First-principles data

1. Si(100)-(2×1), with one H on each dimer atom, then modified (H replaced by Cl: 5.1 per nm²), recoil ejection of SiCl from the surface, kick along the outward normal to the group SiCl as a whole, which has 3 Si-Si bonds to the surface and whose Si lies 1.93 Å below the highest atom, 1.18 nm² cell at 0 K: r²SCAN molecular dynamics (remark: not checked against measurements) estimated asymptotic outward kinetic energy of SiCl for an initial recoil energy of 9.554 eV 0.16 eV, estimated asymptotic outward kinetic energy of SiCl for an initial recoil energy of 9.608 eV 0.19 eV, estimated asymptotic outward kinetic energy of SiCl for an initial recoil energy of 11.32 eV 2.79 eV